## O on N's site with added H near the interface of Si3N4 on the polar faces of GaN, 1.4 Å inside GaN from interface 1, Si₃N₄/GaN on the (0001) Ga face
HISS results
remark: one site in one model; a metastable level in HSE06; includes a wider rearrangement of the stack; the same calculation in HSE06 missed its lab check
transition level above valence band of GaN (+1/0): 1.26 eV

## Ga vacancy near the GaN(11̄00)/SiO₂ interface, depth 6.2 Å in GaN from interface 2, 4 N nearest neighbours
TASK results
remark: one site in one model; one charge is only metastable; the defect moves or rebonds away from this site; the same calculation in HSE06 missed its lab check
transition level above valence band of GaN (+2/0): -0.12 eV